PBE predicts that CdInAlO4 (space group R3m) (at 4.5 GPa) has a mean atomic volume of 12.3 Å^3/atom.

PBEsol gives orthorhombic LuAlO3 (lutetium orthoaluminate) (space group Imma) a mean atomic volume of 9.9 Å^3/atom.

GW (G0W0@PBE) predicts that tetragonal GeO (germanous oxide) (space group P4/nmm) (at a pressure of 1.5 GPa) has a calculated lowest direct bandgap of 2.461 eV.

PET-OMAD-S (machine-learned potential) gives hexagonal Ta2V2CN3 (space group P-6m2) a mean atomic volume of 9.7 Å^3/atom.